Calculated properties

Formula & Case & Method & Result \\
\hline
N,F-codoped polar orthorhombic ZrO$_2$ (Pca2_1) with N on 3.12% and F on 3.12% of the anion sites & stress-free, Zr32O60N2F2 cell & r²SCAN+rVV10 & mean anion polar displacement (fluorite reference) 0.283 Å \\
polar orthorhombic (Pca21) Hf$_{0.5}$Zr$_{0.5}$O$_2$ with Sr on 3.12% of the cation sites and compensating vacancies on 1.56% of the O sites & (111) film at -3% biaxial strain, one quasi-random Zr16Hf15SrO63 cell & r²SCAN+rVV10 & mean anion polar displacement (fluorite reference) 0.299 Å \\
polar orthorhombic (Pca21) Hf$_{0.5}$Zr$_{0.5}$O$_2$ with Sr on 6.25% of the cation sites and compensating vacancies on 3.12% of the O sites & (111) film at +2% biaxial strain, one quasi-random Hf15Zr15Sr2O62 cell & r²SCAN+rVV10 & mean anion polar displacement (fluorite reference) 0.250 Å; mean of the two in-plane normal stresses (positive in tension) 5.6 GPa \\
HfO$_2$:Ti (Pca2₁, Ti on 12.5% of cation sites) & (111) film at 0% biaxial strain, one quasi-random Hf28Ti4O64 cell & r²SCAN+rVV10 & mean anion polar displacement (fluorite reference) 0.280 Å \\
polar orthorhombic (Pca21) HfO2 with La on 6.25% of the cation sites and compensating vacancies on 1.56% of the O sites & (111) film at -1% biaxial strain, one quasi-random Hf30La2O63 cell & r²SCAN+rVV10 & mean anion polar displacement (fluorite reference) 0.281 Å \\